Simulation summary

PBEsol+DMFT run on Ti5Co3Al2 (P4/mmm) finished: theoretical band gap = 0.00 eV
DFT (r2SCAN) run on La4Ag3AuSi4 (Imm2) finished: elastic Debye temperature = 294.9 K
mBJ run on KLi6BiO6 (R-3m), neutral Li monovacancy (VLi), supercell size: 28 atoms finished: net spin moment of the cell = 1 μB, largest spin moment on one atom = 0.235 μB
HISS run on BeZnSe2 (P-4m2), S substituting for Se, 1 in 16 finished: theoretical widest gap near the Fermi level = 3.856 eV, theoretical gap between filled and empty levels = 3.856 eV
hybrid DFT (HSE06) run on Ag3Al7(110) (C2/m), 11.5 Å thick layer (remark: doubtful: it includes the strain energy of another functional's geometry) finished: surface energy = 0.90 J/m2
DFT-PBEsol run on AgCu6 (R-3) finished: theoretical band gap = 0.00 eV
SevenNet-l3i5 (machine-learned potential) run on MgHgZn2Te4 (P3m1), neutral Te monovacancy (VTe) (next to 3 Hg and 1 Zn), supercell size: 32 atoms, reference: pure elements finished: defect formation energy = 1.31 eV
hybrid DFT (HSE06) run on Zr4SnSe10, Sc substituting for Zr (site 1 of 2) in a sheet, 6.25% Sc finished: theoretical widest gap near the Fermi level = 0.998 eV, theoretical gap between filled and empty levels = 0.000 eV
vdW-DF-C09 run on TaMnCo2(110) (Fm-3m), 6.2 Å thick layer finished: density of states within about 0.2 eV of the Fermi level = 0.789 states/eV per atom, spin polarisation near the Fermi level = -7.20 %, largest spin moment on one atom = 3.594 μB
DFT (r2SCAN) run on NbMo2 (Fd-3m) finished: density of states within about 0.4 eV of the Fermi level = 1.011 states/eV per atom
DFT (r2SCAN) run on Ca2NbN3 (Cmc21), neutral H interstitial defect (H_{i}), supercell size: 36 atoms finished: theoretical widest gap near the Fermi level = 2.389 eV, theoretical gap between filled and empty levels = 0.324 eV
hybrid DFT (HSE06) run on Zr2Ni3Sn2(11-20) (R3m), 4.3 Å thick layer (remark: doubtful: it includes the strain energy of another functional's geometry) finished: surface energy = 1.76 J/m2
HSE12s run on PdAg4Sn (C2/m) finished: theoretical band gap = 0.00 eV
hybrid DFT (HSE06) run on Ni4ZnO5(001) (Immm), 14.6 Å thick layer (remark: not the ground state) finished: ionization energy = 5.14 eV
hybrid DFT (HSE06) run on Au3Al2 (R-3m), neutral Au monovacancy (VAu) (12-fold site), supercell size: 35 atoms finished: density of states within about 0.4 eV of the Fermi level = 0.271 states/eV per atom
HSEsol run on Ni5GeAs (P4/mmm), neutral Ni monovacancy (VNi) (10-fold site), supercell size: 28 atoms finished: density of states within about 0.4 eV of the Fermi level = 0.373 states/eV per atom
DFT-PBEsol run on CoVO4 (C2/m), (100) surface, 16.6 Å film finished: ionization energy = 7.55 eV
SG4 run on Mo4Cr5 (I4/mmm), neutral Cr monovacancy (VCr) (8-fold site), supercell size: 27 atoms finished: density of states within about 0.4 eV of the Fermi level = 0.798 states/eV per atom
EAM (force field) run on CoPd2Ni (R3m) finished: lowest optical phonon at the zone centre (negative if imaginary) = 40.57 cm⁻¹
DFT-PBEsol run on CuAl5, slab cut parallel to the (110) plane, ~9 Å thick ({111} of the parent cubic lattice), outermost Al replaced by Ga finished: work function = 4.09 eV
DFT (r2SCAN) run on CsLaTe2 (R-3m), substitutional S impurity at the Te site (STe), substitution level 1/14 finished: lattice constant a = 4.738 Å, lattice constant c = 26.65 Å, mean distance from the doped site to its 3 nearest neighbours = 2.921 Å, change in volume per atom = -1.711 %
DFT-PBEsol run on TiCuAl (P-6m2), (11-20) surface, 8.4 Å film finished: surface energy = 2.02 J/m2
hybrid DFT (HSE06) run on Hf2TlC MAX phase(10-10), 8.6 Å thick layer (remark: doubtful: it includes the strain energy of another functional's geometry) finished: surface energy = 2.41 J/m2
DFT-PBEsol run on MgCu2SnS4 (I-42m) finished: theoretical widest gap near the Fermi level = 0.270 eV, theoretical gap between filled and empty levels = 0.270 eV; vs observed: band gap 1.6 eV